Cd4Te3S [Pmm2, orthorhombic], lithium substituting for cadmium, Wyckoff position 1b at (0, 0.5, 0.06); DD-RSH-CAM; acceptor ionization energy (-/0) 0.12 eV; (-/0) acceptor level below the conduction band 1.58 eV
WNbSeS3 [Pm, monoclinic]; r2SCAN+rVV10; calculated energy band gap of an isolated layer 0.00 eV
YSnF7 [P21/c], interstitial H; r2SCAN with HSE06 band edges; no-phonon line energy for hole trapping by the defect in charge state -1 5.33 eV; lattice relaxation energy for hole capture by the -1 charge state 3.29 eV; luminescence peak if a centre of charge -1 captures a hole radiatively 2.04 eV; PL FWHM (300 K, hole capture, initial charge -1) 1.10 eV
zircon-type LuVO4 [I41/amd], interstitial H; r2SCAN with HSE06 band edges; no-phonon line energy for hole trapping by the defect in charge state 0 3.53 eV; lattice relaxation energy for hole capture by the 0 charge state 1.06 eV; average phonon energy ⟨ħω⟩ for hole trapping at a defect of charge 0 81 meV; HR factor S, lower limit (h⁺ capture, charge state 0) 13.2; classical barrier height E_b for nonradiative h⁺ capture at q = 0 1.42 eV; luminescence peak if a centre of charge 0 captures a hole radiatively 2.46 eV
V3Ba5O12F(0001) surface [P63/m, hexagonal], outermost layer half a plane of Ba, subsurface 3 O; r2SCAN; surface formation energy 0.5 J/m2
gamma-InSe, phosphorus substituting for selenium, Wyckoff site 3a, (x, y, z) = (0, 0, 0.28), atomic chemical potentials minimizing the defect formation energy; r2SCAN+rVV10 with HSE06 band edges; formation energy (E_F = E_g/2) 0.95 eV
NbxTa1−xC (x = 0.733) [Fm-3m, cubic], substitutionally disordered alloy; r2SCAN; cell volume per atom 11 Å³/atom
BiCeOS2 [P4/nmm, tetragonal]; r2SCAN+rVV10; calculated energy band gap of an isolated layer 0.00 eV
BeNa2B2O5 [C2/c, monoclinic], native oxygen interstitial; r2SCAN with HSE06 band edges; PL FWHM (300 K, hole capture, initial charge -2) 0.71 eV
NbZr4C5(110) surface [I4/mmm, tetragonal], outermost layer NbZr4C5, subsurface NbZr4C5; r2SCAN; surface formation energy 1.6 J/m2
wurtzite-stannite Cu2HgGeS4 [Pmn21], Ge vacancy; HSE06 (remark: further charges may be stable); (0/2+) transition level above the valence band 0.57 eV; (0/2+) transition level below the conduction band 0.61 eV; (2-/0) transition level above the valence band 0.73 eV; (2-/0) transition level below the conduction band 0.46 eV
Bi2Te4O11 [P21/c, monoclinic], bismuth monovacancy, Wyckoff 4e, x = 0.14, y = 0.12, z = 0.08; HSE06; (2+/3+) triple donor level above the valence band 0.32 eV; (2+/3+) triple donor level below the conduction band 3.75 eV; (+/2+) double donor level above the valence band 0.82 eV; (+/2+) double donor level below the conduction band 3.24 eV; (-/+) transition level above the valence band 1.19 eV; (-/+) transition level below the conduction band 2.88 eV
Ga2ZnO4 [Imma, orthorhombic], nitrogen substituting for oxygen, Wyck. 8i, x/a = 0.24, y/b = 0.25, z/c = 1.0; r2SCAN with HSE06 band edges; acceptor ionization energy (-/0) 1.81 eV; (-/0) acceptor level below the conduction band 1.55 eV
Zn5TeSe4 [I-4m2, tetragonal]; r2SCAN; calculated smallest direct gap including spin–orbit coupling (SOC) 1.37 eV
CaMg3SiN4 [I41/a], Si vacancy; HSE06; (3+/4+) transition level above the valence band 0.60 eV; (3+/4+) transition level below the conduction band 3.11 eV; (2+/3+) triple donor level above the valence band 0.98 eV; (2+/3+) triple donor level below the conduction band 2.72 eV; (+/2+) double donor level above the valence band 1.39 eV; (+/2+) double donor level below the conduction band 2.32 eV
HfO2 [Pca21, orthorhombic], oxygen–oxygen defect pair (O_i–O_i); HSE06 (remark: O_i–O_i(-4) may not be converged); binding energy E_b for Fermi energy at mid-gap (energy released on pairing) 0.47 eV
Hf2ON2(100) surface [I4/mmm, tetragonal], outermost layer Hf2ON2, subsurface Hf2ON2, from the bulk band edges; r2SCAN; electron affinity (EA) 2.7 eV
BiAgSCl2 [Cmcm, orthorhombic], sulfur-on-chlorine antisite; HSE06 (remark: further charges may be stable); (-/+) transition level above the valence band 0.36 eV; (-/+) transition level below the conduction band 1.60 eV
wolframite-type TaInO4, hydrogen interstitial defect; r2SCAN with HSE06 band edges; (0/+) donor level above the valence band 4.58 eV; donor ionization energy (0/+) 0.72 eV
ZnBiO3 [R3, rhombohedral], fluorine substituting for oxygen, 9b (0.03, 0.62, 0.05), μ_i set by the competing phases the host would decompose into; r2SCAN with HSE06 band edges (remark: further charges may be stable); defect formation energy ΔH_D,q (q = +1, E_F = E_V) -0.47 eV; defect formation energy ΔH_D,q (q = -1, E_F = E_V) 1.40 eV
BeLiAs(101) surface [P4/nmm, tetragonal], outermost layer Li, subsurface Be; r2SCAN; isotropic surface stress f (tensile positive) 0.5 N/m
CuPt2Fe(111) surface [P4/mmm, tetragonal], outermost layer CuPt2Fe, subsurface CuPt2Fe; r2SCAN; surface formation energy 1.8 J/m2
CuAu-type GaInAs2, tellurium–hydrogen defect pair (Te_As–H_i), ordered mixed crystal; HSE06 (remark: the host may rearrange around Te_As–H_i(0)); (0/2+) transition level above the valence band 0.29 eV; (0/2+) transition level below the conduction band 0.33 eV
zinc-blende SiGe, vacancy–hydrogen defect pair (V_Ge–H_i), ordered mixed crystal; r2SCAN (remark: v_Ge–H_i(+1) can rearrange into a lower defect; v_Ge–H_i(0) can rearrange into a lower defect; at or just beyond a band edge in HSE06); (0/+) donor level above the valence band -0.07 eV